Simulation summary

Compound; Symmetry; Case; Theory; Energy of formation [eV per atom]; experiment
BaPd3Au2; Cmmm; -; r2SCAN; -0.5; -
SrPo; #225; -; r2SCAN+rVV10; -1.8; -
TaMoO₄; #65; -; r2SCAN+U; -2.7; -
Ca₂Ga₂O₂Se₃; #164; -; PBE0; -1.8; -
TlAsTe2; R3m; -; r2SCAN+rVV10; -0.1; -
LiNO3; R-3c; no spin; r2SCANh; -1.0; LiNO3 (hexagonal, R-3c): formation enthalpy = -483.2 kJ/mol (298 K)
MnFeTi₂O₆; #1; -; r2SCAN; -2.7; -
Cd₂₄Be₇SnSe₃₂; #215; -; PBEsol; -0.6; -
Na2SrAl4Si4O16; Iba2; -; r2SCAN; -3.1; -
Hg4SiSe6; Cc; -; r2SCAN+rVV10; -0.3; -
Ta₄Ni₃; #191; -; r2SCAN; -0.2; -
Ta4GaC2; Cmcm; -; r2SCAN; -0.6; -
Cr₅Se₈; #12; -; r2SCAN+rVV10; -0.8; -
SrZnSnSe₄; #43; -; r2SCAN; -1.1; -
Ce₄SnSb₂; #122; -; r2SCAN+rVV10; -1.1; -
Ho₅V₂O₁₂; #12; -; r2SCAN+rVV10; -3.6; -